Calculations on Ge2Pb3ZnO6 [P4mm] with rVV10 yield an enthalpy of formation of -1.2 eV/atom.
With r2SCAN, we obtain for In4AlP3As2 [I-4m2] a bulk modulus B_0 of 68 GPa.
With SOGGA, we obtain for Cu2InGa4 [C2/m] (-1.5% (100) biaxial strain) an average DOS within approximately ±0.2 eV of the Fermi level of 0.340 states/eV per atom and an average in-plane stress (tensile positive) of -1.837 GPa.
With PBEsol, we obtain for Mn7Ru [I4/mmm] (same cell size and shape as V7Ru) an optical reflectivity at a wavelength of 589 nm of 65.37 %, a refractive index n (λ = 589 nm) of 4.066, an extinction coefficient k at 589 nm of 4.615, a refractive index n (λ = 193 nm) of 1.014 and an extinction coefficient k at 193 nm of 2.297.
With PBEsol, we obtain for NbVO5 [Cc] an enthalpy of formation of -2.5 eV/atom.
With r2SCAN, we obtain for PtNi2CuAl4 [P4mm] an average DOS within approximately ±0.2 eV of the Fermi level of 0.311 states/eV per atom.
With PBEsol, we obtain for InMn2Rh3 [P4/mmm] (uniaxial strain ∥ [001]: +0.8%) an E(ε) − E(0) of 0.496 meV/atom and a σ (uniaxial, tension positive) of 1.246 GPa.
Calculations on LiCrO2 [C2/m] with PBEsol yield a crystallographic density D_x of 4.456 g/cc, a nearest-neighbor distance averaged over all atoms of 2.002 Å, an a-axis lattice constant of 4.854 Å, a b of 2.905 Å, a unit cell dimension c of 5.076 Å and a lattice angle β of the conventional cell of 108.8 °.
With r2SCAN, we obtain for In2AlN2Sb [P3m1] a mean atomic volume of 19 Å^3/atom.
Calculations on Mo3Co2NiSi3 [P3m1] (uniaxial strain ∥ [1-100]: -1%) with HSE06 yield a computed VBM–CBM gap of 0.0 eV.
With MS1, we obtain for Ir3Rh3Pt2Al8 [C2/m] an average DOS within approximately ±0.4 eV of the Fermi level of 0.263 states/eV per atom.
Calculations on Sr3Sc2Cr2As2O5 [I4/mmm] with SevenNet-l3i5 (machine-learned potential) (remark: without LO-TO splitting) yield a maximum zone-center phonon frequency (no LO-TO splitting) of 629 1/cm.
With PBEsol, we obtain for SrGa2Te4 [Cccm] (remark: doubtful: the gap is so narrow that the bands may be inverted) an effective mass of electrons of 0.20 m₀.
Calculations on Ta2Sn3Te10 [P-3m1] (+2% (0001) biaxial strain) with r2SCAN+D3(BJ) yield a computed VBM–CBM gap of 0.0 eV.
Calculations on Mg2AlSbN4 [Pmn2_1] (uniaxial strain ∥ [001]: +1.5%) with PET-OMat-S+D3(BJ) (machine-learned potential) yield a mean atomic volume of 13 Å^3/atom.
With rigid-ion Morse (force field), we obtain for Ba3SnO5 [P-43m] a mean atomic volume of 22 Å^3/atom.
Calculations on RuO4 [C2/c] (-2% (001) biaxial strain) with r2SCAN+D3(BJ) yield an E(ε) − E(0) of 2.044 meV/atom and an average in-plane stress (tensile positive) of -0.841 GPa.
Calculations on Sn3N4 [Pnma] with GAM (remark: doubtful: the gap is so narrow that the bands may be crossed or inverted) yield a computed VBM–CBM gap of 0.1 eV. Experiment gives Sn3N4 (γ, spinel, Fd-3m) a band gap of 1.6 eV (direct, approximate).
Calculations on Ti2S3 [R-3] (uniaxial strain ∥ [11-20]: +3%) with r2SCAN yield a unit cell dimension c of 17.16 Å, a crystallographic density D_x of 3.543 g/cc, a nearest-neighbor distance averaged over all atoms of 2.452 Å, a minimum distance from S to its nearest neighbors of 2.444 Å, a distance from S to its farthest first-shell neighbor of 2.507 Å and an average transverse strain of -0.628 %. In experiments on unstrained Ti2S3 (cubic, Fd-3m), the density is 3.584 g/cm³.
Calculations on Mg2Hg6S5Se3 [P3m1] with WC yield a computed VBM–CBM gap of 0.0 eV.
With PBEsol, we obtain for PbSiTeO6 [P-6c2] a static dielectric constant κ of 15.
With PBEsol, we obtain for WC-type ZrTe (uniaxial strain ∥ [11-20]: +2.4%) an average DOS within approximately ±0.2 eV of the Fermi level of 0.157 states/eV per atom, an average electron speed at the Fermi level of 2.991 10⁵ m/s, an E(ε) − E(0) of 3.692 meV/atom and a σ (uniaxial, tension positive) of 2.149 GPa.
Calculations on C2H6Cd [P2_1/c] (same cell size and shape as C2H6Zn) with r2SCAN+D3(BJ) (remark: doubtful) yield a hole effective mass (harmonic mean over directions) of 1.780 m₀.
Calculations on InGa5P3As3 [Pmm2] with SevenNet-0 (machine-learned potential) yield a Voigt–Reuss–Hill shear modulus of 28.34 GPa, a Young's modulus E in the Hill approximation of 74.20 GPa, a Poisson's ratio from the Hill-averaged bulk and shear moduli of 0.309, a theoretical Vickers hardness (H_v, empirical model) of 4.279 GPa, a speed of sound (longitudinal, polycrystalline) of 4.681 km s⁻¹ and a shear sound speed (polycrystalline) of 2.460 km s⁻¹.